Calculated properties

DFT (PBE) predicts that a Cd3SSeTe(100) slab [Imm2, no. 44] (6.6 Å thick film) has a surface energy per unit area of 0.3 J/m².